Calculated properties

| formula | symmetry | case | functional | remark | ⁸⁹Y isotropic hyperfine coupling constant [MHz] | anisotropic ⁸⁹Y hyperfine parameter b (A∥ = a + 2b) [MHz] |
|---|---|---|---|---|---|---|
| cubic Y2O3 | Ia-3 | Ca on Y's site next to N on O's site, charge -1, spin 1/2, on the Y site with 6 O at a mean 2.28 Å, about C1 symmetry, nucleus: Y with 1 N at 2.27 Å and 5 O at 2.27 to 2.33 Å, 2.27 Å from the atom with the most spin | HSE06 | the isotropic part lacks core polarization | 8.85 | -0.34 |